Calculated properties

hexagonal La$_2$O$_3$, O–Ge defect pair (O$_\text{i}$–Ge$_\text{La}$), q = -1, 4-fold coordinated O site, host O–La bond lengths 2.37–2.45 Å / r2SCAN meta-GGA (remark: such values missed their lab check, which had only other elements) / La 3d ΔBE (initial state, defective minus perfect crystal, 3-atom average at 3.1 Å from the defect center) -0.09 eV / La 3d initial-state CLS (binding-energy scale, perfect-crystal reference) of one atom at a distance of 4.6 Å from the defect centre 0.18 eV / La 3d ΔBE (initial state, defective minus perfect crystal, 2-atom average at 4.7 Å from the defect center) 0.11 eV / La 3d initial-state CLS (binding-energy scale, perfect-crystal reference) of one atom at a distance of 5.0 Å from the defect centre -0.07 eV / La 3d ΔBE (initial state, defective minus perfect crystal, 3-atom average at 6.2 Å from the defect center) -0.48 eV